First-principles data

We ran DFT-r2SCAN on Pb3SiO (space group Pm-3m) and found that its E_form is -0.09 eV atom⁻¹.

We ran DFT-PBE on NaLaZr2O6 (space group Imm2) and found that its E_form is -3.21 eV atom⁻¹.